* Pb₆S₂SeTe₃ (space group C2/m, No. 12): GGA-PBEsol calculated bandgap energy 0.41 eV
* ZrSn₄S₄Se₆ (space group P3m1, No. 156), point defect Sb_Se (site 4 of 6), 1 in every 18 substituted: r2SCAN+D3(BJ) substitution energy E_sub 1.88 eV
* TaCrB₄(112̄0) (space group P6/mmm, No. 191), 9.2 Å thick film: GGA-PBEsol density of electronic states g(E) within roughly 0.2 eV on either side of the Fermi level 0.444 states/eV per atom, spin polarization around the Fermi energy 3.25 %, maximum local spin moment 1.161 Bohr magnetons
* Ba₄As₂S (space group Fd3̄m, No. 227): PBEsol+D3(BJ) harmonic mean of the directional hole effective masses 1.272 m0
* BeCu₂I₄(101) (space group I4̄2m, No. 121), 5.3 Å thick film: HSE06 calculated lowest direct band-gap energy E_dir 4.124 eV
* RuPt₃, (110) slab, around 10 Å thick, {100} surface in the parent cubic setting: r²SCAN vacuum work function 5.50 eV
* Ta5Cr (space group Cmmm), (010) surface, 13.6 Å film: GGA-PBEsol surface energy per unit area 2.60 J/m²
* ZrPd₅As (space group P4/mmm, No. 123), point defect As_Pd[0] (11-fold site), vs. pure elements, 28 atoms/cell: r²SCAN defect formation enthalpy ΔH_f 1.82 eV